First-principles data

With r2SCAN, we obtain for EuAu$_5$In (#119) a net magnetic moment of 1.0 μB per atom.

With r²SCAN+U, we obtain for SrAcCoO$_4$ (#40) a net magnetic moment of 0.3 μB per atom.

With r²SCAN+U+rVV10, we obtain for KCoInCl$_6$ (#5) a net magnetic moment of 0.0 μB per atom.

With r2SCAN, we obtain for K2BaRhO4 (I-4m2) a net magnetic moment of 0.0 μB per atom.

With r2SCAN, we obtain for Li$_4$U$_3$TiS$_8$ (#166) a net magnetic moment of 0.6 μB per atom.

With r2SCAN, we obtain for Ag$_2$PaF$_8$ (#42) a net magnetic moment of 0.1 μB per atom.

Calculations on ZnCo$_2$F$_6$ (#162) with r²SCAN+U yield a net magnetic moment of 0.0 μB per atom.

Calculations on SrMn(SeO4)2 (R-3) with r²SCAN+U yield a net magnetic moment of 0.4 μB per atom.